Simulation summary

According to DFT-PBEsol, the (10-10) surface of MgZn5O6 [P31m] (4.9 Å film) has a conduction band minimum below the vacuum level of 4.27 eV.

According to DFT-PBEsol, InGa2P3 [P3m1] has a lattice parameter along the a axis of 3.945 Å and a lattice parameter c of 9.709 Å.

At the DFT-PBE level, a Bi-for-Se substitution (Bi_Se) (next to 1 Mo and 2 W) in a sheet of ordered W0.5Mo0.5SSe (on 1 of 12 sublattice sites) (remark: doubtful) shows a conduction band minimum below the vacuum level of 5.58 eV.

According to PET-OMAD-S+D3(BJ) (machine-learned potential), triclinic ordered Cs0.5K1.5Se2.5S0.5 [P1] has a bulk modulus of 23 GPa.

According to DFT-r2SCAN, the MgO (001) surface (d_slab = 8.5 Å) has a conduction band minimum below the vacuum level of 1.33 eV. When MgO (Fm-3m) is measured, the electron affinity is 1 eV.

At the SevenNet-0 (machine-learned potential) level, a neutral S vacancy (V_S) (site 1 of 2) in beta-NaFeO2-type LiGaS2 (32-atom supercell, referenced to the pure elements) shows a formation enthalpy of 2.59 eV.

According to DFT-PBE, the tetragonal LaScTe (100) surface [P4/nmm] (d_slab = 8.9 Å) has a DOS within ~0.2 eV of EF of 1.147 states/eV per atom.

At the DFT-PBEsol level, trigonal Mg2SnZn9O12 [P31m] (remark: doubtful) shows an orientationally averaged effective hole mass (harmonic average) of 2.122 m_0.